HSE06 run on indium dangling bond with two P neighbours and one O neighbour plus an added F atom, near an Al2O3/InP(001) (In-terminated) interface, site in InP, distance to interface 2 = 0.3 Å, lower (001) face terminated by cations, next to Al2O3 (remark: one site in one model; the defect moves or rebonds away from this site; the site was built around H, so may be tight; a lower structure may be missing; the passivant also bonds to other atoms; not checked against measurements) finished: binding energy of F relative to an interstitial F 9.1 Å into the InP, E_F at the VBM of InP (positive = bound) = 0.85 eV, ΔE_b (positive if bound) with respect to F_i 9.1 Å deep in the InP, E_F at midgap(InP) = 1.54 eV, binding energy of F (positive for bound) referenced to the F interstitial 9.1 Å deep in InP, E_F at the conduction-band minimum of InP = 1.54 eV